compound & theory & remark & electron barrier [eV] & hole barrier [eV] \\
\hline
V3B2 contact on InGaP2(110) & r²SCAN with HSE06 band edges & this method failed its lab check & 0.75 & 0.99 \\
1:2 ordered perovskite Ba3MgNb2O9(0001) contacted by marcasite-type CuSe2(010) & r²SCAN+rVV10 with HSE06 band edges & this method failed a lab check: a barrier's change between two metals on one substrate & 3.44 & 0.82 \\
ZrSiSe/ML GaTe junction & r²SCAN+rVV10 with HSE06 band edges & this method failed a lab check: a barrier's change between two contacts, against spectra & 1.343 & 0.779 \\
rhombohedral BaTiF6(01-12) contacted by hexagonal La10Si8O3(10-10) & r²SCAN+rVV10 with HSE06 band edges & this method failed a lab check: a barrier's change between two metals on one substrate & 0.42 & 6.22 \\